First-principles data

Calculations on Co2Ni in I4/mmm with r2SCAN yield a magnetisation of 1.61 T and a spin polarisation at Fermi level of -64 %.
With r2SCAN, we obtain for Ca6Al2Bi in Immm a states at the Fermi level of 0.63 per eV per atom.
Calculations on Ca2VN3 (calcium vanadium nitride) in No. 15 with r2SCAN yield a bulk modulus of 103 GPa.
Calculations on the Sr-Pt-Al compound Sr2Pt4Al3 in No. 64 with r2SCAN yield a nearest neighbours (Pt–Al) of 2.56 Å and a nearest neighbours (Sr–Pt) of 3.02 Å.
With r2SCAN+rVV10, we obtain for the Ba-Pt-Sn-Bi compound Ba2Pt4SnBi3 in No. 115 an electrons per atom (filled shells, Sn 5p) of 2.9, a band centre from the Fermi level (filled shells, Sn 5p) of -3.02 eV, an electrons per atom (filled shells, Bi 6s) of 1.8, a band centre from the Fermi level (filled shells, Bi 6s) of -11.37 eV, an electrons per atom (filled shells, Bi 6p) of 3.5 and a band centre from the Fermi level (filled shells, Bi 6p) of -3.53 eV.
Calculations on MgMn3P4O14 in No. 14 with r2SCAN+U yield an electrons per atom (filled shells, Mn 3d) of 5.2, a band centre from the valence band top (filled shells, Mn 3d) of -2.17 eV, an electrons per atom (filled shells, P 3p) of 1.1, a band centre from the valence band top (filled shells, P 3p) of -6.53 eV, an electrons per atom (filled shells, O 2p) of 5.1 and a band centre from the valence band top (filled shells, O 2p) of -4.19 eV.
With r2SCAN+U+rVV10, we obtain for CaCoCl4 (calcium cobalt chloride) in No. 63 a quadrupole coupling size (Co) of 40.5 MHz and a highest NQR line (Co) of 8.58 MHz.
With r2SCAN+rVV10, we obtain for Ba7Sb4O in No. 12 an elastic constant (C11) of 43.2 GPa, an elastic constant (C12) of 15.5 GPa, an elastic constant (C13) of 13.9 GPa, an elastic constant (C22) of 43.9 GPa, an elastic constant (C23) of 24.8 GPa and an elastic constant (C33) of 38.4 GPa.
Calculations on C28H30MnN4O8 in No. 2 with r2SCAN+rVV10 yield a theoretical band gap of 1.1 eV.
With r2SCAN, we obtain for the Hf-Ni-Pd-Al compound Hf3NiPd2Al3 in No. 189 a permittivity at 633 nm (ε1) of 4.2 and a permittivity at 633 nm (ε2) of 26.
With r2SCAN, we obtain for the Rh-Ir-Zn compound Rh6IrZn in No. 12 a resistivity times mean free path along worst axis of 11.2 ×10⁻¹⁶ Ω m².
Calculations on Rb2PmYSe4 (rubidium promethium yttrium selenide) in No. 10 with r2SCAN+rVV10 yield a hole mass (along a) of 0.53 m_e, a hole mass (along b) of 0.53 m_e and a hole mass (normal to the ab plane) of 3.2 m_e.
Calculations on KBiMgI6 (potassium bismuth magnesium iodide) in No. 149 with r2SCAN+rVV10 yield a distance to the next valence band of 0.01 eV.
With r2SCAN, we obtain for NdRhGe2 (neodymium rhodium germanide) in No. 63 an electrons per atom (filled shells, Ge 4p) of 2.7 and a band centre from the Fermi level (filled shells, Ge 4p) of -3.20 eV.
Calculations on CuGaCr4Te8 (copper gallium chromium telluride) in No. 216 with r2SCAN+rVV10 yield an electrons per atom (filled shells, Cu 3d) of 9.8, a band centre from the Fermi level (filled shells, Cu 3d) of -2.48 eV, an electrons per atom (filled shells, Ga 4s) of 1.2, a band centre from the Fermi level (filled shells, Ga 4s) of -7.70 eV, an electrons per atom (filled shells, Ga 4p) of 1.9 and an electrons per atom (filled shells, Cr 3d) of 4.9.
With HSE06, we obtain for RbKAgH3 (rubidium potassium silver hydride) in No. 11 a theoretical band gap of 3.2 eV.